r2SCAN+rVV10 run on otherwise H-covered Si(001)-2×1 with unrebonded SB steps, reaction C2H2(g) → C2H2* (addition to dangling bonds; one C atom bonds to each site) at two neighbouring atoms of a step's edge (bare Si and bare Si), 4.73 nm² cell finished: zero-point vibrational contribution to the activation energy out of the adsorbed precursor state = -0.03 eV, zero-point vibrational energy (ZPVE) correction to the TS energy, relative to the separated reactants = 0.01 eV, ZPE(product) − ZPE(separated reactants) = 0.14 eV
r2SCAN+rVV10 run on amorphous SiO2 with 4.1 OH per nm², reaction O-H* + O-Zr(C5H5)(NMe2)2* → (O)2Zr(C5H5)(NMe2)* + HNMe2 (later ligand exchange; following O-H* + ZrCp(NMe2)3 → O-Zr(C5H5)(NMe2)2* + HNMe2; the grafted Zr is bonded to one O of the surface), 1.45 nm² cell (remark: one patch of a glass that a learned potential made) finished: E_ZPE(TS) − E_ZPE(initial state) = -0.10 eV, zero-point energy correction to the reaction energy to the separated products = -0.02 eV
r2SCAN+rVV10 run on otherwise H-passivated Ge(001)-2×1 surface with Si as the topmost atomic layer, reaction Cl* + H* → HCl(g) (recombinative desorption; both atoms leave one Si atom) with both atoms from the first of two neighbouring top atoms that aren't dimerised (SiH-Cl and SiH-H), 2.56 nm² surface cell finished: E_ZPE(TS) − E_ZPE(initial state) = -0.11 eV, zero-point energy correction to the reaction energy to the separated products = -0.08 eV